1. V2MoRu (space group P4/mmm), Ag substituting for Ru, 1 in 8: DFT-r2SCAN density of states within about 0.4 eV of the Fermi level 0.660 states/eV per atom
2. tetragonal Mg-Zr-Pt compound MgZr2Pt (space group P4mm), neutral point defect Vac_{Zr} (13-fold site), supercell size: 32 atoms, reference: pure elements: DFT-r2SCAN formation energy 3.54 eV
3. monoclinic HgAg2Br2I2 (space group C2), point defect Zn_{Ag} (site 1 of 2), 1 out of 10: DFT-HSE06 substitution energy 0.34 eV
4. Au6Cu7 (space group R-3m): DFT-HSE06 density of states within about 0.4 eV of the Fermi level 0.241 states/eV per atom